[MnCl₄(H₂O)₂]− in water (high-spin octahedral, S = 2) was studied in B3LYP-D4/C-PCM with 12 explicit outer waters, where its average Mn–Cl bond length equals 2.340 Å, its mean bond length ⟨Mn–Ow⟩ equals 2.274 Å, its number of solute–outer water hydrogen bonds with the solute as donor equals 4 and its count of accepted hydrogen bonds from outer-sphere water equals 9.